First-principles data

reactant complex of the gas-phase ligand exchange Sn(N(CH3)2)4 + Al(CH3)3 → Sn(N(CH3)2)3(CH3) + Al(N(CH3)2)(CH3)2, total electron spin 0
functional: ωB97X-D3(BJ)
entropy at 298 K and 1 bar relative to the separated reactants: -206.0 J/(mol K)
total Hirshfeld charge on the first reactant's atoms: 0.32 e

a single Ir adatom on Pt(100)
functional: transition-state theory on r²SCAN+rVV10
remark: this method missed its lab check on barriers; functionals disagree on its spin
rate per path of hopping in the easiest direction (25 °C): 1.1e-12 s⁻¹
rate per path of hopping in the easiest direction (100 °C): 8.4e-08 s⁻¹
rate per path of hopping in the easiest direction (250 °C): 0.032 s⁻¹
rate per path of hopping in the easiest direction (400 °C): 39 s⁻¹

product complex of the gas-phase oxygen transfer Mo(CH2CHCHCH2)2 + N2O → MoO(CH2CHCHCH2)2 + N2, triplet spin state
functional: ωB97X-D3(BJ)
entropy at 298 K and 1 bar relative to the separated reactants: -97.0 J/(mol K)
total Hirshfeld charge on the first reactant's atoms: 0.38 e
net spin population on the first reactant's atoms: 1.75

bare (110)-oriented tungsten surface, surface W atom (bonded to 10 W, and to O and 2 N of the adsorbate; 0.1 Å above the adsorbate-free surface's top heavy atom) beside intact adsorbed N2O, at a coverage of 0.88/nm²
functional: r²SCAN+rVV10
remark: at best metastable, as a reacted form is lower
shortest bond length W-W: 2.69 Å
longest bond length W-W: 3.46 Å
bond length W-O (to the adsorbate): 2.01 Å
shortest bond length W-N (to the adsorbate): 2.11 Å
longest bond length W-N (to the adsorbate): 2.36 Å

hydroxylated MgO(111), with 13.1 bridging OH per nm², recoil ejection of H from the surface, primary knock-on atom H in the topmost position, 1 H–O bond to the slab, directed along the normal toward vacuum, 0.91 nm² cell, 0 K
functional: HSE06 on r²SCAN geometries
remark: not checked against measurements
frozen-atom removal energy (to take neutral H far away with every atom frozen): 5.38 eV

Ge-Ge bond cleavage by F⁻ in the germanium cluster model GeH<sub>2</sub>(GeH<sub>3</sub>)-GeH<sub>3</sub> in water, 4 extra explicit H2O, [etchant] = 1 M, direct route, no adduct
functional: B3LYP-D4/C-PCM
remark: this method missed its lab check; ωB97M-V's barriers for Ge and SiGe are far above those from measured etch rates
Gibbs energy rise at 25 °C (between the two points that set ωB97M-V's barrier): 160.4 kJ/mol

monoclinic HfO<sub>2</sub>, defect pair of a La-on-Hf substitution and Cu at an interstitial site (La<sub>Hf</sub>–Cu<sub>i</sub>), +1 charge state, S = 1/2, symmetry close to C1
functional: PBEsol on HSE06 geometries
net spin on all the Cu atoms: 0.50 electrons
net spin on all the Hf atoms: 0.00 electrons
net spin on all the La atoms: 0.00 electrons
net spin on all the O atoms: 0.50 electrons

reaction Hf(MeCp)2(NH2)* → Hf(MeCp)2* + NH2* on Hf/N-terminated HfN(100)
functional: r²SCAN+rVV10//rev-vdW-DF2
remark: this method puts whole depositions too far uphill
reaction energy (each species adsorbed separately): 0.41 eV

amorphous In-Zn-O with In:Zn = 1:3, O atom (bonded to 1 In and 3 Zn; 3.87 Å from the defect) at an O vacancy with one H 2.4 Å away (charge -1; as H on metal; the missing O was bonded to 1 In and 3 Zn; the metals nearest to the vacant site are In at 1.7 Å, Zn at 1.8 Å, Zn at 2.0 Å, Zn at 2.3 Å and In at 3.3 Å)
functional: LAK on r²SCAN geometries
remark: such values missed their lab check; a learned potential made the glass; it may ionize in a larger cell; metals trap two of the electrons, and in HSE06 such forms are almost never as stable as charge +1; the sign means little, as η is near 1
quadrupole coupling C_Q of ¹⁷O: 1.87 MHz

gas-phase formation of Cu(C<sub>2</sub>H<sub>5</sub>) and Al(C<sub>2</sub>H<sub>5</sub>)<sub>2</sub>I from CuI and Al(C<sub>2</sub>H<sub>5</sub>)<sub>3</sub> via ligand exchange
functional: collision-limit rate theory on ωB97M-V//ωB97X-D3(BJ)
remark: not checked against measurements; no saddle was found, and the real rate may be far lower; the pair may be trapped as a complex
log10 of an upper bound on the reaction probability per collision (100 °C, high-pressure limit): -2.9
log10 of an upper bound on the reaction probability per collision (200 °C, high-pressure limit): -2.1
log10 of an upper bound on the reaction probability per collision (300 °C, high-pressure limit): -1.6
log10 of an upper bound on the reaction probability per collision (400 °C, high-pressure limit): -1.2

β-Ga<sub>2</sub>O<sub>3</sub>(010) covered by 2.9 terminal F and 8.7 bridging F atoms per nm², etch step HCl(g) → Cl (on 1 Ga) + H (on 1 O) (HCl splitting its H-Cl bond, starting over Ga and O), cell area 1.37 nm²
functional: RPBE//r²SCAN+rVV10
remark: not checked against measurements; the surface is metastable, as it has a lower form
activation barrier (from the adsorbed state): 0.52 eV
transition-state energy (relative to the separated reactants): 0.51 eV
reverse barrier: 0.44 eV

bare Nb(110) facet, reaction N2H4 → NHNH2* + H* (dissociative adsorption), 1.23 nm² supercell
functional: RPBE//r²SCAN+rVV10
remark: r2SCAN+rVV10 missed its lab check on barriers
activation barrier (from the adsorbed state): 0.55 eV
transition-state energy (relative to the separated reactants): -0.28 eV
reverse barrier: 1.55 eV

bare zinc-blende ZnS(110), etch step HF(g) → F (on 1 Zn) + H (on 1 S), with the surface's Zn-S parted (HF splitting its H-F bond, starting over Zn and S), 1.22 nm² cell
functional: r²SCAN+rVV10
zero-point correction to the activation barrier (from the adsorbed state): -0.09 eV
zero-point correction to the transition-state energy (relative to the separated reactants): -0.04 eV
zero-point correction to the adsorption energy before reaction: 0.06 eV

PdSi in Pnma, free-standing 0.45 nm diameter [100] nanowire, 6 atoms per repeat, as Pd3Si3
functional: PBEsol on rescaled r²SCAN geometries
remark: this method missed its lab check on elements' work functions; partly reconstructed from the ideal cut; counted from a Fermi level inside its gap
work function: 4.39 eV

AlNi in Pm-3m, #221, He at a vacancy trap on the Al sublattice, 7 Al and 7 Ni neighbouring He, after migration of one Ni from its own sublattice to that of Al
functional: PBEsol on rescaled r²SCAN geometries
remark: not checked against measurements; the lone vacancy reconstructs, with one Ni atom moved from its own site to a site of Al
binding energy of interstitial He to the vacancy (positive if they attract, without zero-point energy): 2.90 eV
binding energy of interstitial He to the vacancy (positive if they attract, with zero-point energy from r2SCAN): 2.89 eV

Si in Fd-3m, #227, Au_Si at a 60-degree perfect dislocation, Burgers vector 1/2⟨110⟩, line along ⟨110⟩, glide plane (111), core structure: glide set, with a 5/7 ring and its core atoms paired along the line, one defect per 15.4 Å of line
functional: HSE06 on r²SCAN geometries
remark: the same calculation in r2SCAN missed its lab check
binding energy to the dislocation (positive if they attract, Fermi level 0.23 eV above the valence band): 2.03 eV
binding energy to the dislocation (positive if they attract, Fermi level 0.73 eV above the valence band): 1.68 eV